Computed values

formula	space group	case	theory	remark	result	measured
rhombohedral SnTiC2	R-3m	under 3 GPa pressure	PBEsol	-	cell volume per atom 11.4 A^3/atom	-
cubic Li2La	Fd-3m	-	SevenNet-l3i5 (machine-learned potential)	-	isotropic shear modulus μ (Hill approximation) 3.39 GPa; Young's modulus (Voigt–Reuss–Hill average) 9.70 GPa; elastic stiffness constant C11 32.45 GPa; elastic stiffness constant C12 19.42 GPa; elastic stiffness constant C44 2.12 GPa	-
cubic CoAl3	Pm-3m	uniaxial [111] strain of -1.5%	PBEsol	without LO-TO splitting	highest Γ-point phonon frequency 419 cm-1	-
cubic Co2InGe	Fm-3m	-	PET-OMat-S (machine-learned potential)	-	formation energy 0.10 eV per atom	-
wurtzite ZnO	P63mc	-1% uniaxial strain along [1-100]	LDA	-	computed lowest direct band-gap energy E_dir 0.781 eV	unstrained ZnO (P63mc): band gap = 3.2 eV (bulk)
triclinic Ba3SrMo4O16	P1	+0.75% isotropic strain within the (010) plane	PBEsol	-	cell volume per atom 16.0 A^3/atom	-
monoclinic MgZnSe2	Cm	uniaxial [001] strain of -1.2%	LDA	-	electron band mass 0.13 m_0	-
monoclinic Hf2TiVN4	P2/m	-2.4% isotropic strain within the (001) plane	PBE	-	unit cell dimension a 5.191 Å; b lattice parameter 3.056 Å; c-axis length 5.487 Å; mass per unit volume 10.33 g/cm^3; nearest-neighbor distance averaged over all atoms 2.160 Å; shortest bond length from Hf to its first coordination sphere 2.199 Å	-
orthorhombic Al4PSb2As	Pmm2	under 8 GPa pressure	LDA	-	cell volume per atom 22.3 A^3/atom	-
2H-tungsten ditelluride	-	-0.75% isotropic strain within the (0001) plane	rev-vdW-DF2	-	unit cell dimension a 3.509 Å; c-axis length 14.17 Å; mass per unit volume 9.654 g/cm^3; nearest-neighbor distance averaged over all atoms 2.732 Å; shortest bond length from Te to its first coordination sphere 2.732 Å; distance from Te to its farthest first-shell neighbor 2.732 Å	unstrained WTe2 (Pmn21): density = 9.43 g/cm³
cubic Sc3GaC	Pm-3m	-	PET-MAD-S 1.6 (machine-learned potential)	-	formation energy -0.82 eV per atom	-
Rb3As5O9	P31m	-	r2SCAN	-	lowest optical phonon frequency at Γ (imaginary shown as negative) -39.84 cm-1	-